Calculated properties

| Compound | Space group | System | Method | Remark | Solute local moment [μ_B] | Defect-induced change in total magnetic moment [μ_B] |
|---|---|---|---|---|---|---|
| θ-tantalum(III) nitride | P-6m2 | v(Ta)-W(Ta), in the lowest form on its migration path | DFT (PBEsol) | not checked against measurements | 0.0 | 0.0 |